Simulation summary

RbInPH (P6_3mc) by r2SCAN+D3(BJ) => hole effective mass m_h* harmonically averaged over directions 0.293 m0
Ga5AlP2As4 (R3) by DFT-r2SCAN => hole effective mass m_h* harmonically averaged over directions 0.226 m0
MoSnO4 (P213) by DFT-r2SCAN => hole effective mass m_h* harmonically averaged over directions 2.877 m0
Ra2SrWO6 (C2/m) by DFT-r2SCAN (remark: doubtful) => hole effective mass m_h* harmonically averaged over directions 7.755 m0
ScAlBi2O6 (Cm) by DFT (LDA) => hole effective mass m_h* harmonically averaged over directions 1.571 m0
K2MoF5 (P4/mmm) by TPSS (remark: not the ground state; doubtful) => hole effective mass m_h* harmonically averaged over directions 2.876 m0
BaPtH4 (Immm) by DFT (LDA) => hole effective mass m_h* harmonically averaged over directions 0.476 m0
Sc2S2Te (Immm) by mBJ => hole effective mass m_h* harmonically averaged over directions 0.338 m0
Cs2SCl6 (Fm-3m) by mBEEF => hole effective mass m_h* harmonically averaged over directions 3.367 m0
ScAsO3 (R3m) by DFT-PBEsol => hole effective mass m_h* harmonically averaged over directions 1.809 m0, polycrystalline shear modulus in the Voigt-Reuss-Hill approximation 30.80 GPa, modulus of elasticity (Hill average) 82.93 GPa, elastic constant C11 181.5 GPa, elastic constant C12 105.5 GPa
ordered SrCaMgAs0.5P1.5 (Cm) by DFT-PBEsol => hole effective mass m_h* harmonically averaged over directions 0.371 m0, polycrystalline shear modulus in the Voigt-Reuss-Hill approximation 32.02 GPa, modulus of elasticity (Hill average) 78.34 GPa, max. Γ phonon freq. (computed cell) 345.4 cm-1, E_mix (ref. SrCaMgP2 and SrCaMgAs2, both Cmc21) 2.075 meV atom⁻¹, Poisson's ratio (Voigt–Reuss–Hill average) 0.223
Cu2TiTe3 (Imm2) by optPBE-vdW (remark: doubtful: the gap is so narrow that the bands may be inverted) => hole effective mass m_h* harmonically averaged over directions 0.505 m0